Computed values

- hydroxylated m-HfO2(001) with 7.6 bridging OH/nm², band of the O-H stretch of weakly hydrogen-bonded OH bonded to two Hf (one mode per cell) at the reacting site before the step O-H* + (O)2HfCl2* → (O)3HfCl* + HCl (earlier: HfCl4 binds at O-H and loses Cl as HCl, then the grafted group loses Cl as HCl to another O-H; one surface proton had also moved), simulation cell of 1.1 nm²: r²SCAN+rVV10 (remark: such values missed their lab check in r2SCAN+rVV10; rough for a hydrogen-bonded group) anharmonic wavenumber estimated from a Morse potential 3596 1/cm
- alpha-cristobalite SiO2 (101) surface carrying 4.9 × 10¹⁴ single silanols/cm², band of the O-H stretch of weakly hydrogen-bonded OH bonded to Si (the higher in wavenumber of 2 such; 3 modes per cell) at the reacting site before the step O-H* + Hf(OiPr)4 → O-Hf(OiPr)3* + iPrOH, simulation cell of 1.6 nm²: r²SCAN+rVV10 (remark: such values missed their lab check in r2SCAN+rVV10; rough for a hydrogen-bonded group) anharmonic wavenumber estimated from a Morse potential 3582 1/cm
- hydroxylated α-Al2O3(0001) surface with 15.3 bridging OH groups per nm², band of the O-H stretch of weakly hydrogen-bonded OH bonded to two Al (one mode per cell) at the reacting site after the step O-SiMe3* + TiCl4 → O-TiCl3* + SiMe3Cl (earlier: SiMe3(NMe2) binds at O-H and loses NMe2 as HNMe2), simulation cell of 1.4 nm²: r²SCAN+rVV10 (remark: such values missed their lab check in r2SCAN+rVV10; the product may have lower forms; rough for a hydrogen-bonded group) anharmonic wavenumber estimated from a Morse potential 3485 1/cm
- OH/H-terminated GaAs(110) (one OH on each surface Ga, one H on each surface As), band of the O-H stretch of weakly hydrogen-bonded OH bonded to Ga (one mode per cell) at the reacting site after the step O-H* + SiMe3(NMe2) → O-SiMe3* + HNMe2, simulation cell of 1.4 nm²: r²SCAN+rVV10 (remark: the product may have lower forms; rough for a hydrogen-bonded group) anharmonic wavenumber estimated from a Morse potential 3584 1/cm
- 4H-SiC(0001), with one OH on each top Si atom, band of the O-H stretch of hydrogen-bonded OH bonded to Si (the 2nd highest in wavenumber of 3 such; one mode per cell) at the reacting site after the step O-H* + HfCl4 → O-HfCl3* + HCl, 1.0 nm² cell: r²SCAN+rVV10 (remark: an idealized termination; the product may have lower forms; rough for a hydrogen-bonded group) anharmonic wavenumber estimated from a Morse potential 3291 1/cm
- β-Si3N4(0001) with 6.0 OH and 6.0 NH per nm², band of the O-H stretch of hydrogen-bonded OH bonded to Si (4 modes per cell) at the reacting site before the step O-H* + Hf(NMe2)4 → O-Hf(NMe2)3* + HNMe2, 1.5 nm² cell: r²SCAN+rVV10 (remark: such values missed their lab check in r2SCAN+rVV10; rough for a hydrogen-bonded group) anharmonic wavenumber estimated from a Morse potential 3396 1/cm